First-principles data

At the LAK on r2SCAN geometries level, a Zn atom (bonded to 4 O; 3.54 Å from the defect) at an O vacancy (charge +2; the missing O was bonded to 2 In and 1 Zn; nearest metals In at 2.0 Å, In at 2.1 Å, Zn at 2.3 Å, Ga at 3.1 Å and Zn at 3.2 Å) in low-density amorphous InGaZnO4 (5.24 g/cm³) (remark: such values missed their lab check; a learned potential made the glass; includes a lasting rearrangement of the glass) shows a ⁶⁷Zn quadrupolar coupling constant C_Q of 21.0 MHz.